DFT results

Task: estimate the MACE-MPA-0 (machine-learned potential) result for MnFe3N4 (space group Pmm2).
Answer: energy relative to the I-42m order -7.834 meV/atom

Task: estimate the SCAN0 result for copper cadmium germanium sulfide (Cu2CdGeS4) (space group P1) (remark: doubtful: it includes the strain energy of another functional's geometry).
Answer: energy relative to the I-42m order 20.72 meV/atom

Task: estimate the SevenNet-0 (machine-learned potential) result for AgZn2GaO4 (space group C2).
Answer: energy relative to the I-42m order 13.54 meV/atom

Q: What does MACE-MPA-0 (machine-learned potential) give for Cu2HgGeS4 (space group C2)?
A: The energy relative to the I-42m order is 16.77 meV/atom.

Q: What does PBEsol give for BeCu2SiS4 (space group Aem2)?
A: The energy relative to the I-42m order is -18.12 meV/atom.

Task: estimate the HSEsol result for Hg3ZnTe4 (space group Amm2) (remark: doubtful: it includes the strain energy of another functional's geometry).
Answer: energy relative to the I-42m order 7.173 meV/atom

Q: What does HSE06 give for LiZn2ScO4 (space group Aem2)?
A: The energy relative to the I-42m order is 13.64 meV/atom.

Q: What does LDA give for LiCuAg2Cl4 (space group Pmm2)?
A: The energy relative to the I-42m order is 0.258 meV/atom.

Q: What does revTPSS give for MgAg2GeSe4 (space group Ama2) (remark: doubtful: it includes the strain energy of another functional's geometry)?
A: The energy relative to the I-42m order is 89.62 meV/atom.

Q: What does PBEsol give for NaMg2InSe4 (space group Aem2)?
A: The energy relative to the I-42m order is 21.11 meV/atom.

Task: estimate the HSE06 result for Cu2InAlSe4 (space group Aem2) (remark: doubtful: it includes the strain energy of another functional's geometry).
Answer: energy relative to the I-42m order 36.98 meV/atom

Task: estimate the BEEF-vdW result for Cu2MgCl4 (space group Aem2) (remark: doubtful: this method may have relaxed the cell to another structure than the given one).
Answer: energy relative to the I-42m order 9.887 meV/atom

Task: estimate the Stillinger-Weber (force field) result for Hg2SeTe (space group P-4m2).
Answer: energy relative to the I-42m order 0.524 meV/atom

Task: estimate the PBEsol result for Mg2CuGaSe4 (space group Ama2).
Answer: energy relative to the I-42m order 21.53 meV/atom

Task: estimate the LDA result for Cs4SrCaMg2Bi4 (space group C2) (remark: doubtful: it includes the strain energy of another functional's geometry).
Answer: energy relative to the I-42m order 8.154 meV/atom

Q: What does rVV10 give for MgAgZn2Se4 (space group P1) (remark: doubtful: it includes the strain energy of another functional's geometry)?
A: The energy relative to the I-42m order is -6.510 meV/atom.

Q: What does revPBE0 give for CdHg3S4 (space group Pc) (remark: doubtful: it includes the strain energy of another functional's geometry)?
A: The energy relative to the I-42m order is -0.098 meV/atom.

Task: estimate the r²SCAN result for HfZr2Pt4Bi4 (space group Aem2).
Answer: energy relative to the I-42m order 4.405 meV/atom

Task: estimate the MACE-MPA-0 (machine-learned potential) result for BaAg2SnSe4 (space group P2) (remark: doubtful: the cells may differ in a second way, such as a distortion that only some of them made, so their differences needn't come from the stated change).
Answer: energy relative to the I-42m order 77.88 meV/atom

Task: estimate the LDA result for Ag2CdSiTe4 (space group Aem2) (remark: doubtful: it includes the strain energy of another functional's geometry).
Answer: energy relative to the I-42m order 58.80 meV/atom

Task: estimate the Hartree-Fock result for Cu2GaAlSe4 (space group Ama2) (remark: doubtful: it includes the strain energy of another functional's geometry).
Answer: energy relative to the I-42m order 47.98 meV/atom

Q: What does N12 give for MgCu2TiTe4 (space group Pmm2) (remark: doubtful: it includes the strain energy of another functional's geometry)?
A: The energy relative to the I-42m order is 28.30 meV/atom.

Task: estimate the PBE0 result for Al4AsSb3 (space group Pmm2) (remark: doubtful: it includes the strain energy of another functional's geometry).
Answer: energy relative to the I-42m order 4.254 meV/atom

Q: What does r²SCAN give for AgNaIn2Te4 (space group Amm2) (remark: doubtful: it includes the strain energy of another functional's geometry)?
A: The energy relative to the I-42m order is 5.933 meV/atom.

Task: estimate the mBEEF result for Ag3BiO4 (space group P1) (remark: doubtful: it includes the strain energy of another functional's geometry).
Answer: energy relative to the I-42m order -1.213 meV/atom

Task: estimate the TPSSh result for MgCdHg2Se4 (space group Amm2) (remark: doubtful: it includes the strain energy of another functional's geometry).
Answer: energy relative to the I-42m order 1.300 meV/atom

Task: estimate the HSE06 result for CuGa2Te4 (space group Aem2) (remark: doubtful: it includes the strain energy of another functional's geometry).
Answer: energy relative to the I-42m order 10.38 meV/atom

Q: What does r²SCAN give for MgLi2SiS4 (space group Ama2) (remark: doubtful: it includes the strain energy of another functional's geometry)?
A: The energy relative to the I-42m order is 201.8 meV/atom.

Q: What does PBEsol give for Zn2CuGaSe4 (space group Pmm2)?
A: The energy relative to the I-42m order is 35.57 meV/atom.

Q: What does BLYP give for Cu2ZnGeTe4 (space group Ama2) (remark: doubtful: it includes the strain energy of another functional's geometry)?
A: The energy relative to the I-42m order is 0.072 meV/atom.

Task: estimate the PBEsol result for Na2InGaTe4 (space group Amm2).
Answer: energy relative to the I-42m order 6.037 meV/atom

Q: What does PET-MAD-S 1.6 (machine-learned potential) give for Cu2CdTiSe4 (space group Amm2)?
A: The energy relative to the I-42m order is 61.00 meV/atom.